Calculated properties

According to DD-r2SCAN, a cobalt substitutional on silicon in 4H-SiC (on the hexagonal site of Si, net spin 3 μB at charge 0 and 4 μB at charge -1, in a metastable form at charge 0) (remark: the spin is unsure; such values missed their lab check) has a relaxation energy (charge 0, from the geometry of charge -1) of 0.28 eV, a Huang Rhys factor (charge 0, from the geometry of charge -1) of 4.1, an effective phonon energy (charge 0, along the 0/-1 configuration coordinate) of 56 meV, a relaxation energy (charge -1, from the geometry of charge 0) of 0.31 eV, a Huang Rhys factor (charge -1, from the geometry of charge 0) of 4.4 and an effective phonon energy (charge -1, along the 0/-1 configuration coordinate) of 60 meV.
According to hybrid DFT (HSE06), B on Si's site in alpha-quartz SiO2 (P3221) (net spin 2 μB at charge +1 and 1 μB at charge 0, in a metastable form at charge 0) (remark: the same atoms are lower as another defect; from an extrapolated curve; such values missed their lab check) has a relaxation energy (charge +1, from the geometry of charge 0) of 0.96 eV and a Huang Rhys factor (charge +1, from the geometry of charge 0) of 25.
At the DD-r2SCAN level, a technetium substitutional on silicon in zincblende SiGe (an ordered alloy, net spin 2 μB at charge +1 and 1 μB at charge 0) (remark: such values missed their lab check) shows a relaxation energy (charge +1, from the geometry of charge 0) of 0.06 eV, a Huang Rhys factor (charge +1, from the geometry of charge 0) of 2.7, an effective phonon energy (charge +1, along the +1/0 configuration coordinate) of 24 meV, a relaxation energy (charge 0, from the geometry of charge +1) of 0.07 eV, a Huang Rhys factor (charge 0, from the geometry of charge +1) of 2.7 and an effective phonon energy (charge 0, along the +1/0 configuration coordinate) of 25 meV.
At the DFT (r2SCAN) level, Nb on Hf's site in monoclinic HfO2 (P21/c) (net spin 0 μB at charge +1 and 1 μB at charge 0) (remark: such values missed their lab check) shows a relaxation energy (charge +1, from the geometry of charge 0) of 0.84 eV, a Huang Rhys factor (charge +1, from the geometry of charge 0) of 14, an effective phonon energy (charge +1, along the +1/0 configuration coordinate) of 52 meV, a relaxation energy (charge 0, from the geometry of charge +1) of 0.84 eV, a Huang Rhys factor (charge 0, from the geometry of charge +1) of 14 and an effective phonon energy (charge 0, along the +1/0 configuration coordinate) of 50 meV.
According to DD-r2SCAN, a phosphorus vacancy in zincblende InP (F-43m, no. 216) (net spin 0 μB at charge +1 and 1 μB at charge 0) (remark: one charge is never the lowest (negative U); such values missed their lab check) has a relaxation energy (charge +1, from the geometry of charge 0) of 0.35 eV, a Huang Rhys factor (charge +1, from the geometry of charge 0) of 40, an effective phonon energy (charge +1, along the +1/0 configuration coordinate) of 8 meV, a relaxation energy (charge 0, from the geometry of charge +1) of 0.48 eV, a Huang Rhys factor (charge 0, from the geometry of charge +1) of 48 and an effective phonon energy (charge 0, along the +1/0 configuration coordinate) of 10 meV.
At the DD-r2SCAN level, a nitrogen vacancy paired with a gallium vacancy in wurtzite GaN (P6<sub>3</sub>mc, no. 186) (net spin 2 μB at charge +2 and 1 μB at charge +1) (remark: such values missed their lab check) shows a relaxation energy (charge +2, from the geometry of charge +1) of 0.57 eV, a Huang Rhys factor (charge +2, from the geometry of charge +1) of 14, an effective phonon energy (charge +2, along the +2/+1 configuration coordinate) of 35 meV, a relaxation energy (charge +1, from the geometry of charge +2) of 0.64 eV, a Huang Rhys factor (charge +1, from the geometry of charge +2) of 15 and an effective phonon energy (charge +1, along the +2/+1 configuration coordinate) of 37 meV.
At the DFT (r2SCAN) level, a monovacancy paired with substitutional selenium in Si-I (net spin 2 μB at charge 0 and 1 μB at charge -1) (remark: the spin is unsure; one charge would lose its carrier to a band; such values missed their lab check) shows a relaxation energy (charge 0, from the geometry of charge -1) of 0.16 eV, a Huang Rhys factor (charge 0, from the geometry of charge -1) of 9.1, an effective phonon energy (charge 0, along the 0/-1 configuration coordinate) of 18 meV, an effective phonon energy (charge -1, along the 0/-1 configuration coordinate) of 17 meV and an emission width at 0 K (hole capture at charge -1) of 0.13 eV.
At the DD-r2SCAN level, an interstitial oxygen atom in β-Si<sub>3</sub>N<sub>4</sub> (P6<sub>3</sub>/m, no. 176) (net spin 1 μB at charge -1 and 0 μB at charge -2) (remark: one charge is never the lowest (negative U); such values missed their lab check) shows a relaxation energy (charge -1, from the geometry of charge -2) of 1.33 eV and a relaxation energy (charge -2, from the geometry of charge -1) of 2.25 eV.